Computed values

## ordered AlAs0.25Sb0.75 (space group P-4m2)
DFT-HSE06 results
calculated smallest direct gap: 1.564 eV

## Al4PAsSb2 (space group P3m1)
rev-vdW-DF2 results
calculated smallest direct gap: 0.346 eV

## CsZn4BiAs2 (space group P4/mmm), +2% uniaxial strain along [001]
HISS results
remark: doubtful
calculated smallest direct gap: 0.410 eV

## MgPbSn2Te4 (space group P2/m), +1.5% biaxial strain in the (001) plane
DFT-HSE06 results
calculated smallest direct gap: 0.672 eV
energy relative to the unstrained cell: 2.864 meV/atom
mean in-plane stress, positive in tension: 0.948 GPa

## Ba2BeN2 (space group I4/mmm), +1.5% uniaxial strain along [100]
DD-RSH-CAM+SOC results
calculated smallest direct gap: 2.090 eV

## AuCuF6 (space group R-3), +1.5% shear strain between [0001] and [11-20]
DFT-HSE06 results
remark: doubtful
calculated smallest direct gap: 0.773 eV

## Ga3Al2P2Sb3 (space group R3m), +0.5% biaxial strain in the (0001) plane
DFT-HSE06 results
calculated smallest direct gap: 0.851 eV
energy relative to the unstrained cell: 0.587 meV/atom
mean in-plane stress, positive in tension: 0.736 GPa

## ordered GeS0.5Se1.5 (space group Pm)
HSE06+D3(BJ) results
calculated smallest direct gap: 0.660 eV

## GaBNP (space group Pmc21)
PBEsol0 results
calculated smallest direct gap: 2.149 eV

## KCa2InCl6 (space group R3)
TASK results
calculated smallest direct gap: 5.535 eV

## CoPS (space group Pmn21), +2% uniaxial strain along [100]
DFT (LDA) results
calculated smallest direct gap: 1.047 eV

## Zn2Sn2As3Sb (space group C2), -2.4% biaxial strain in the (001) plane, other dimensions held
HISS results
calculated smallest direct gap: 1.038 eV
energy relative to the unstrained cell: 14.96 meV/atom
mean in-plane stress, positive in tension: -3.970 GPa